Computed values

Q: What does r²SCAN+SOC give for La substituting for Ti in L12 TiPt3 in Pm-3m (1 in 8) (remark: doubtful)?
A: The substitution energy is 0.72 eV.

Q: What does AM05 give for Sn3Ge2 in Imm2?
A: The density of states within about 0.4 eV of the Fermi level is 0.104 states/eV per atom.